DFT results

When the band of the Sn-H stretch of SnH3 bonded to Si (the lower in wavenumber of 2 such; one mode per cell) at the reacting site after the step SnH4(g) → SnH3* + H* (at the two atoms of one dimer (bare Si and bare Si)) on silicon (001) (clean, 2x1 reconstruction) (2.4 nm² surface cell) is calculated with GGA-PBEsol (remark: the product may have lower forms), the mean length of the stretching bonds is 1.724 Å.
We ran r2SCAN+rVV10 on the reaction Mo(CO)6 → Mo(CO)5* + CO* at a full inhibitor layer of aniline (bound by aniline → C6H6N* + ½ H2; 2.0 per nm²), less one molecule per cell, on bare W(110) (1.48 nm² cell) (remark: not checked against measurements; from a constrained structure, not a true saddle; other bonds change too) and found that its transition-state energy (relative to the separated reactants) is -5.96 eV and its shift of the transition-state energy by the inhibitor (inhibited less uninhibited surface, each at its best site) is -0.36 eV.
When Lu5Ge3C [P63/mcm] (structure optimized with r2SCAN) is calculated with r2SCAN + spin-orbit coupling, the product ρλ of resistivity and mean free path (constant mean free path, along a) is 53.8 ×10⁻¹⁶ Ω m², the product ρλ of resistivity and mean free path (constant mean free path, along c) is 14.3 ×10⁻¹⁶ Ω m² and the product ρλ of resistivity and mean free path (constant mean free path, from the conductivity's mean over directions) is 28.0 ×10⁻¹⁶ Ω m².
We ran transition-state theory on HSE06-D3(BJ)//r2SCAN+rVV10 on the reaction O-AlMe2* + O3 → O-AlMe(CH2-OOOH)* (oxidant's insertion; following O-H* + AlMe3 → O-AlMe2* + CH4; the grafted Al is bonded to one O and one OH of the surface) on α-phase Al2O3(0001) surface after hydroxylation, with an areal density of bridging OH of 15.3 nm⁻² (1.37 nm² supercell) (remark: not checked against measurements; a higher saddle may lie on the way; an electron probably moves on adsorption; its electronic state is in doubt; one determinant describes ozone poorly; the surface has already gained unpaired spins) and found that its log10 of the rate constant of crossing the barrier in s⁻¹ (from the adsorbed state, 100 °C) is 1.7, its log10 of the rate constant of crossing the barrier in s⁻¹ (from the adsorbed state, 200 °C) is 4.0, its log10 of the rate constant of crossing the barrier in s⁻¹ (from the adsorbed state, 300 °C) is 5.4 and its log10 of the rate constant of crossing the barrier in s⁻¹ (from the adsorbed state, 400 °C) is 6.5.
We ran GGA-PBEsol on the {100}-microfaceted close-packed step (A step) on the (111) surface of Al3Sc (L12 structure, unreconstructed, one layer high, from the vicinal (223) surface with terraces 11.6 Å wide, lowest-energy edge termination in PBEsol at midway chemical potentials, whose least coordinated atom is Sc with 7 neighbours, with 0.33 more Sc atoms per period than the crystal and its terraces would have) and found that its lowering of the step energy by relaxation (per period) is 25 meV, its number of missing neighbours per period (within 3.46 Å, beyond the terraces') is 4, its step period is 5.76 Å and its step height is 2.35 Å.
We ran a collision-limit estimate on CCSD(T)//PBE0-D3(BJ) on the gas-phase reaction ZrF4(OH2) → ZrF4 + H2O (remark: not checked against measurements) and found that its log10 of an upper bound on the high-pressure rate constant in s⁻¹ (200 °C) is 8.4, its log10 of an upper bound on the high-pressure rate constant in s⁻¹ (300 °C) is 9.7 and its log10 of an upper bound on the high-pressure rate constant in s⁻¹ (400 °C) is 10.6.
When a Mo atom (in ClMoO2; bonded to 2 O and Cl, and to O of the surface) of reacted MoO2Cl2 (split into ClMoO2 (on O and Ru) and Cl (on Ru)) on Ru(0001), with a quarter layer of O in hcp hollows (2×2) (coverage 0.99 per nm²) is calculated with r2SCAN ΔSCF on r2SCAN+rVV10 geometries (remark: its lab check passed, but had no case like this; its calibration, in a metal, may not carry over; other products may be lower; less sure for a transition metal in a compound), the core-level Mo 3d5/2 binding energy (from the Fermi level, calibrated to one measured line) is 229.93 eV.
When self-trapped holes (a peroxide at charge +2) in amorphous In-Zn oxide (In:Zn = 2:1) (on atoms within a few Å of an O site at the top of the valence band, originally bonded to Zn at 1.88 Å, Zn at 1.90 Å, In at 2.05 Å) is calculated with DD-PBE0 (remark: a learned potential made the glass; not checked against measurements, and a related check on crystals missed; a single hole may be bound too weakly; one site in one model; includes a lasting rearrangement of the glass; a lower form of another sort isn't counted), the effective correlation energy U is -1.04 eV.
When the removal of one surface atom as GeO(g) on Si0.5Ge0.5(100) with 0.8 O atoms per nm² adsorbed onto its 2×1 phase of doubly H-occupied dimers (one H on each atom) (1.23 nm² supercell) is calculated with HSE06//r2SCAN+rVV10 (remark: not checked against measurements; a rebuilt layer, which a real surface needn't reach; an upper bound; one random arrangement of the alloy), the removal energy (at the easiest site found, with any ligands taken from the surface) is 4.56 eV.
We ran r2SCAN+rVV10 on a surface Ti atom (bonded to 6 C; 2.2 Å below the surface's top heavy atom; one of 13 alike) of clean (100)-oriented TiC surface and found that its shortest bond length Ti-C is 2.14 Å and its longest bond length Ti-C is 2.20 Å.
We ran r2SCAN+rVV10//rev-vdW-DF2 on *SiH2CH3 → *CH3 + *SiH2 on the Si-terminated (10-12) facet of NbSi2 (remark: not checked against measurements) and found that its reaction energy (each species adsorbed separately) is -0.15 eV.
When gaseous BaI2⁺ (doublet, rearranged, cation of: barium diiodide) is calculated with ωB97X-D3(BJ), the Hirshfeld charge on the Ba atom is 1.10 e, the Hirshfeld charge on each I atom is -0.05 e, the Hirshfeld spin population on the Ba atom is 0.02 and the Hirshfeld spin population on each I atom is 0.49.